Simulation summary

Crystal	Symmetry	Case	Functional	Result
IrPd<sub>2</sub>NiGe<sub>2</sub> (100) surface	P4/nmm, No. 129	7.4 Å film	r²SCAN	mean density of states in a window of roughly ±0.2 eV centred on E<sub>F</sub> 0.480 states/eV per atom
FeNi<sub>3</sub>B<sub>4</sub> (010) surface	Amm2, No. 38	7.1 Å film	PBE	mean density of states in a window of roughly ±0.2 eV centred on E<sub>F</sub> 0.428 states/eV per atom; spin polarization around the Fermi energy -4.86 %; maximum atom-resolved spin moment 1.892 μB